N2 adsorbed on the (111) face of rhodium after preadsorption of 1.9 C5H4CH3 groups per nm², cell cross-section 1.57 nm^2 / optB88-vdW//rev-vdW-DF2 (remark: the same calculation in rev-vdW-DF2 missed its lab check on clean surfaces) / adsorption energy (negative if bound): -0.67 eV